First-principles data

DFT (PBEsol) predicts that Cr2AlB (P63/mmc) (+0.8% uniaxial strain along [11-20]) has a DOS near E_F (about ±0.2 eV) of 0.878 states/eV per atom, an energy relative to the unstrained structure of 0.530 meV per atom and a uniaxial stress σ (positive in tension) of 1.993 GPa.
SCAN+rVV10 gives TiVN (P4/mmm) (fixed TiTaN cell) a DOS near E_F (about ±0.2 eV) of 0.427 states/eV per atom and an average band velocity magnitude at E_F of 2.645 10⁵ m/s.